DFT results

parallel bilayer of boron phosphide sliding from Ab Bc to Ab Ca stacking, stacking notation starts at the bottom, capitals mark anions | r2SCAN+rVV10 (remark: not checked against measurements) | energy of a shear domain wall (Frenkel-Kontorova model) 0.697 eV/nm | energy of a tensile domain wall (Frenkel-Kontorova model) 1.144 eV/nm | width of a tensile domain wall (Frenkel-Kontorova model) 9.41 nm
ZrO2 (orthorhombic, Pca21, polar) with 1.56% of the anions replaced by S, unstressed, Zr32O63S simulation cell, uniform polarization switching through a tetragonal intermediate structure | DFT (r2SCAN) (remark: not checked against measurements; probably an upper bound) | switching barrier 50.0 meV per formula unit
(100) surface of Si0.5Ge0.5, reconstructed p(2×2) with buckled dimers and initially bare, after adsorbing 13.1 Br per square nanometre, surface area of 1.23 nm² per cell | r2SCAN+rVV10 (remark: a rebuilt layer, which a real surface needn't reach; one random arrangement of the alloy) | mean Bader charge before the modification (lifted surface Si bonded to 3 Br of the added atoms) 0.03 e | mean Bader charge after the modification (lifted surface Si bonded to 3 Br of the added atoms) 2.10 e | mean length of the intact back bonds to Ge before the modification (lifted surface Si bonded to 3 Br of the added atoms) 2.449 Å | mean length of the intact back bonds to Ge after the modification (lifted surface Si bonded to 3 Br of the added atoms) 2.467 Å
Al(CH3CH(CH2)CH3)2(acac)* → Al(CH3CH(CH2)CH3)(acac)* + CH3CH(CH2)CH3* on the Al/Ru-terminated RuAl(110) surface, acac: acetylacetonate | rev-vdW-DF2 | Al-C distance in the transition state (breaking bond) 2.35 Å | magnitude of the transition state's imaginary frequency (rigid slab) 67 cm-1 | net Bader charge on the adsorbate in the transition state -0.81 e | zero-point correction to the forward barrier 0.08 eV
silylation channel of the gas-phase WBr5 + SiHCl3 reaction leading to W(SiCl3)Br4 + HBr | r2SCAN-D4//ωB97X-D3(BJ) (remark: not checked against measurements; strong spin-orbit coupling is left out) | reaction enthalpy at 298 K 85.0 kJ/mol
diamond cubic Si, tin–nitrogen defect pair (Sn_{Si}–N_{i}), spin magnetic moments of 1 and 0 μB in charge states 0 and -1, respectively, metastable in charge state 0 | HISS (remark: such values missed their lab check) | emission width at 0 K (hole capture at charge -1) 0.17 eV
amorphous Ga-Zn-O with Ga:Zn = 1:1, Ga atom (bonded to 4 O; 3.83 Å from the defect) at an O vacancy (charge 0; the missing O was bonded to 2 Ga and 2 Zn; nearest metals Ga at 1.2 Å, Ga at 1.6 Å, Zn at 2.4 Å, Zn at 2.4 Å and Zn at 3.4 Å) | DFT (r2SCAN) (remark: such values missed their lab check; a learned potential made the glass) | quadrupole coupling C_Q of ⁷¹Ga 25.9 MHz | field-gradient asymmetry η 0.62
amorphous InGaZnO4 (cooled at 270 K/ps), Zn atom (neighbours O at 1.86, 1.88 and 2.00 Å; nearest metal In at 2.82 Å; 4.59 Å from the defect) at an O vacancy holding one H (charge 0; as H on metal; the missing O was bonded to 1 In and 2 Ga; nearest metals Ga at 1.7 Å, Ga at 1.7 Å, Zn at 2.9 Å, In at 3.4 Å and Zn at 3.5 Å) | LAK on r2SCAN geometries (remark: a learned potential made the glass; this form is never the stable one in HSE06) | net s spin on the atom (in its PAW sphere) 0.021 electrons | net p spin on the atom (in its PAW sphere) 0.045 electrons | net d spin on the atom (in its PAW sphere) 0.020 electrons
rutile TiO2 with 3 B for Ti and 1 interstitial B in 16 formula units, lowest arrangement found, stress-free, space group P1, the ideal rutile cell's axes a ≤ b, single domain at 0 K and fixed strain | DFT (LDA) (remark: the same calculation in r2SCAN+rVV10 missed its lab check; the rutile cell can't hold a distortion that may lower it; the cell is polar, so this may be a frozen ferroelectric's response; undoped rutile TiO2 comes out much too soft) | permittivity between fields of ±1 MV/cm (along b) 56.6 | polarization induced by 1 MV/cm (along b, in the stiffer sense) 4.76 μC/cm² | energy density stored at 1 MV/cm (along b, in the stiffer sense) 2.32 J/cm³ | polarization induced by 1 MV/cm (along b, in the softer sense) 5.09 μC/cm² | energy density stored at 1 MV/cm (along b, in the softer sense) 2.54 J/cm³
amorphous Ga-Zn-O with Ga:Zn = 1:2, Zn atom (bonded to 3 O; to 4 O without the defect; 2.57 Å from the defect) at an O vacancy (charge +2; the missing O was bonded to 1 Ga and 3 Zn; nearest metals Ga at 2.1 Å, Zn at 2.4 Å, Zn at 2.4 Å, Zn at 2.6 Å and Zn at 3.3 Å) | DFT (r2SCAN) (remark: such values missed their lab check; a learned potential made the glass; includes a lasting rearrangement of the glass) | quadrupole coupling C_Q of ⁶⁷Zn 53.1 MHz | field-gradient asymmetry η 0.64
Ba-doped antipolar orthorhombic Pbca Hf0.5Zr0.5O2 with 3.12% Ba on the cation sites and 1.56% charge-compensating O vacancies on the O sites, on a (111) polar-phase template at -1% epitaxial strain, in its own energetically favored orientation, one Zr16Hf15BaO63 quasirandom configuration | HSE06 on r2SCAN+rVV10 geometries (remark: not checked against measurements) | energy relative to the polar Pca21 film -18.6 meV per formula unit
an O vacancy with added N near the interface of nitrided SiO2 on the polar faces of 4H-SiC, 0.9 Å into the amorphous SiO2 from interface 1, the Si face, (0001), of 4H-SiC against nitrided SiO2 | TASK (remark: one site in one model; the same calculation in HSE06 missed its lab check) | transition level above valence band of 4H-SiC (0/-1) 0.80 eV
CoSi2 (space group Fm-3m), osmium substitutional on cobalt, Δμ_i ≤ 0 and vacancy E_f ≥ 0 as the only bounds on the rich limits, no limits from other compounds | RPBE on r2SCAN geometries (remark: not checked against measurements) | solution energy (Co-rich, Os from bulk Os) 1.24 eV | solution energy (Si-rich, Os from bulk Os) 0.00 eV
the transition state of the gas-phase ligand exchange Si(CH2CH3)(CH3)3 + Zn(C2H5)2 → Si(CH2CH3)2(CH3)2 + Zn(C2H5)(CH3), singlet path | ωB97X-D3(BJ) | magnitude of the imaginary frequency 251 cm-1 | Si-Zn distance (additional bond between the two reactants) 2.47 Å | Si-Zn Mayer bond order (additional bond between the two reactants) 0.27 | total Hirshfeld charge on the first reactant's atoms -0.08 e
MeCp-precovered Ir(111) (1.9 ligands/nm²) with adsorbed CH3CHOH, in-plane cell area 1.61 nm² | rev-vdW-DF2 | shortest bond from adsorbate C to surface Ir 2.10 Å | C-H bond length within the adsorbate 1.10 Å | C-C bond length within the adsorbate 1.51 Å | C-O bond length within the adsorbate 1.48 Å | O-H bond length within the adsorbate 0.99 Å
amorphous In-Zn oxide (In:Zn = 1:2), Zn atom (neighbours O at 1.91, 1.98, 2.02 and 2.10 Å; nearest metal In at 2.91 Å; 2.51 Å from the defect) at an O vacancy (charge +2; the missing O was bonded to 1 In and 3 Zn; nearest metals Zn at 2.5 Å, In at 2.8 Å, Zn at 2.9 Å, Zn at 3.0 Å and Zn at 3.1 Å) | HSE06 on r2SCAN geometries (remark: such values missed their lab check; a learned potential made the glass) | quadrupole coupling C_Q of ⁶⁷Zn 54.2 MHz | field-gradient asymmetry η 0.29
BaF2(111), reaction BaI* + F* + SiI4(g) → BaI2* + SiFI3(g) at a top Ba atom (originally bonded to 7 F), 1.48 nm² cell | HSE06-D3(BJ)//r2SCAN+rVV10 (remark: not checked against measurements; a state may be metastable) | reaction energy of the ligand's uptake -0.83 eV
OH⁻-mediated Ge–O cleavage of Ge(OH)3-OSiH3, a cluster model of oxidized SiGe, in aqueous solution, explicit solvation by 2 further H2O, 1 mol dm⁻³ etchant, by an associative mechanism | LC-ωPBE-D3(BJ)/SMD//B3LYP-D4 (remark: this method missed its lab check) | Gibbs energy of the reactant complex relative to the separated reactants (25 °C) -17.3 kJ/mol | Gibbs energy of the first transition state relative to the separated reactants (Ge-O forms and H transfer, 25 °C) 21.0 kJ/mol | Gibbs energy of the intermediate relative to the separated reactants (adduct, 25 °C) -29.3 kJ/mol | Gibbs energy of the second transition state relative to the separated reactants (Ge-O breaks, 25 °C) -4.9 kJ/mol | Gibbs energy of the product complex relative to the separated reactants (25 °C) -23.9 kJ/mol
Ti-substituted Hf site in an a-HfO2 layer stack contacted by TiN(001) electrodes, in a-HfO2, 8.7 Å from the outermost atomic plane of the electrode at interface 2, coordinated by 6 O, 8.6×10¹³ cm⁻² | hybrid DFT (HSE06) (remark: one site in one model; a hybrid's energy for a metal is a doubtful reference; not checked against measurements) | formation energy at the electrode's Fermi level (against hcp Ti and hcp Hf) 0.52 eV
bixbyite In2O3 (space group Ia-3), La on In's site, C2-symmetric In site, charge +2, no free-carrier scattering, 1e20 defects/cm³, 300 K, relaxation-time approximation | HSE06 (partly with r2SCAN force constants) + T-matrix and Boltzmann transport (remark: the same calculation in r2SCAN missed its lab check on dopants that give free carriers; the defect's scattering is probably a little low) | phonon frequency (below which 50% of the heat is carried) 1.2 THz | phonon mean free path (below which 50% of the heat is carried) 140 nm
β-ZrF4(100) with one extra ZrF4 unit, reaction Zr(CH3CN)2* + 4 F* → ZrF4(CH3CN)2(g) at the added Zr atom (originally bonded to 6 F), surface area of 1.54 nm² per cell | rev-vdW-DF2//r2SCAN+rVV10 (remark: not checked against measurements) | desorption energy of the etch product 2.59 eV
reactant complex of the gas-phase abstraction Ti(CH3)2Cp2 + Cl → Ti(CH2)(CH3)Cp2 + HCl, 2S+1 = 2 | PW6B95-D3(BJ)//ωB97X-D3(BJ) (remark: not checked against measurements) | enthalpy at 298 K relative to the separated reactants -66.1 kJ/mol
alpha-Al2O3 (space group R-3c), Hg on Al's site, net spin 1 μB at charge -2 and 0 μB at charge -3 | HISS (remark: such barriers missed their lab check, and real ones can be far lower) | classical capture barrier from the configuration-coordinate curves (electron capture at charge -2) 0.01 eV | Marcus capture barrier (electron capture at charge -2) 0.01 eV
In-site vacancy near the interface of Al2O3 atop In-terminated InP(001), 9.4 Å into the InP from interface 2, the lower cation-terminated (001) face of InP against Al2O3, at a site bonded to 4 P | TASK (remark: one site in one model; the defect moves or rebonds away from this site; the same calculation in HSE06 missed its lab check) | transition level above valence band of InP (+1/-3) 0.93 eV
free-standing (101) slab of tetragonal (P42/nmc) Hf0.5Zr0.5O2 with 6 cation layers, indexed on a 3.6 × 3.6 × 5.2 Å cell, Hf and Zr in alternate planes, with 2 H2O taken up on each face, doped with 2 Gd for Hf and 1 O vacancy per 45 Å² cell, dopants in the outermost cation layer at the face with the higher vacuum level before doping | r2SCAN+rVV10 (remark: not checked against measurements) | mean effective coordination number of Gd 6.8 | mean bond length of Gd 2.320 Å | mean Bader charge of Gd 2.13 e | shortest distance from Gd to Gd 3.57 Å | shortest distance from Gd to O vacancy 2.00 Å | mean change in the bond vectors far from the dopants 0.01 Å
Al,Ta-codoped polar orthorhombic Hf0.5Zr0.5O2 (Pca2₁) with 6.25% Al and 6.25% Ta on the cation sites, (001) film, -2% biaxial strain, one Hf14Zr14Al2Ta2O64 SQS, lowest-barrier unconstrained switching path found, 32 f.u. | r2SCAN+rVV10 | volume per cation site (at the transition state) 32.23 Å³ | theoretical band gap (at the transition state) 4.2 eV
wurtzite GaN (space group P63mc), boron–manganese defect pair (B_{Ga}–Mn_{Ga}), charge +2, spin 1, about Cs symmetry, nucleus: Ga with 4 N at 1.94 to 2.02 Å, 3.18 Å from the atom with the most spin, mean of 2 alike | DD-PBE0 on HSE06 geometries (remark: the isotropic part lacks core polarization) | isotropic ⁶⁹Ga hyperfine coupling a 23.8 MHz | axial ⁶⁹Ga hyperfine coupling b (A∥ = a + 2b) 1.70 MHz
short-circuited HfN(111)/Pca2_1-Hf0.5Zr0.5O2(001)/HfN(111) heterostructure with each electrode terminated by its Hf plane, 8 cation planes thick, ordered alloy, rock-salt HfN strained to fit the film, abrupt single-domain model, polarization counted from cubic fluorite, polarized from bottom to top, with one O moved from the film's outermost layer into the electrode at the bottom interface, one per 79 Å², neutral cell, planes counted from the interface that the polarization points away from | r2SCAN+rVV10 (remark: not checked against measurements; the electrode is strained by up to 5.3%; the film became distorted at an interface) | out-of-plane polar cation-anion offset in cation plane 2 0.23 Å | out-of-plane polar cation-anion offset in cation plane 3 0.26 Å | out-of-plane polar cation-anion offset in cation plane 4 0.26 Å | out-of-plane polar cation-anion offset in cation plane 5 0.26 Å | out-of-plane polar cation-anion offset in cation plane 6 0.26 Å | out-of-plane polar cation-anion offset in cation plane 7 0.17 Å
vapor-phase ligand metathesis of WH3(O)F with AlH3 giving WH4(O) and AlH2F | r2SCAN-D4//ωB97X-D3(BJ) (remark: not checked against measurements) | reaction enthalpy at 298 K 15.3 kJ/mol
galena (PbS), gold interstitial | DD-RSH-CAM | distance from the Au atom to its nearest neighbour, S (charge +1) 2.32 Å
amorphous In-Ga-O with In:Ga = 2:1, O atom (bonded to 3 In and 1 Ga; 3.16 Å from the defect) at an O vacancy (charge +2; the missing O was bonded to 2 In and 2 Ga; nearest metals In at 1.8 Å, Ga at 2.1 Å, In at 2.2 Å, Ga at 2.6 Å and Ga at 3.4 Å) | HSE06 on r2SCAN geometries (remark: such values missed their lab check; a learned potential made the glass; includes a lasting rearrangement of the glass; the sign means little, as η is near 1) | quadrupole coupling C_Q of ¹⁷O 2.58 MHz
Zr_Mo with adjacent adsorbed H in monolayer 2H-MoTe2 without substrate | rev-vdW-DF2 (remark: the same atoms are lower as another defect; such values missed their lab check) | transition level above valence band (+1/0) -0.18 eV | transition level below conduction band (+1/0) 1.29 eV | transition level relative to the vacuum level (+1/0) -5.26 eV | transition level above valence band (0/-1) 0.39 eV | transition level below conduction band (0/-1) 0.71 eV | transition level relative to the vacuum level (0/-1) -4.69 eV